Simulation summary

HSE06 run on Hf3GeO8 (#12) finished: calculated band gap = 4.08 eV
BEEF-vdW run on Ti2Pd2Ni2InAl (#115), same cell size and shape as Ti2Pd2Au2InAl finished: calculated band gap = 0.00 eV